Computed values

Formula & Symmetry & System & Functional & Result \\
\hline
In2S3 & - & sheet, two layers, turned 180°, S over S & PBE+D3 & electron affinity 5.83 eV \\
orthorhombic InAlP$_{2}$ & Pmc2$_{1}$, no. 26 & - & DFT (PBEsol) & mass per unit volume 3.720 g cm⁻³; average nearest-neighbour interatomic distance 2.408 angstrom; lattice parameter a 3.995 angstrom; unit cell dimension b 6.925 angstrom; cell length c 6.575 angstrom; mean nearest-neighbour (NN) distance of indium for a coordination number of 4 2.535 angstrom \\